When C6H18SSi2 (C2/c) (at 6 GPa) is calculated with rVV10 (remark: doubtful), the hole effective mass (harmonic mean over directions) is 2.970 m₀.

We ran DFT (PBEsol) on La2Y3LuO9 (P3m1) and found that its hole effective mass (harmonic mean over directions) is 6.447 m₀.

We ran DFT (PBEsol) on NaInSnTe4 (I-4) (remark: doubtful) and found that its hole effective mass (harmonic mean over directions) is 0.346 m₀.

We ran optPBE-vdW on carbon dioxide (P42/mnm) (remark: doubtful) and found that its hole effective mass (harmonic mean over directions) is 2.820 m₀.